Task: estimate the r²SCAN + spin-orbit coupling result for orthorhombic BiScO3 (Pnma).
Answer: valence spin splitting 0.00 meV, valence spin splitting coefficient α 0.00 eV Å, conduction spin splitting 0.00 meV and conduction spin splitting coefficient α 0.00 eV Å